Mn2Os(CN)6 (P-31m, trigonal), hydrogen interstitial; r2SCAN; binding energy of one added H atom -1.80 eV; volume that one added H atom takes up -0.9 Å³; change of the cell's net moment with one H atom added 1 μB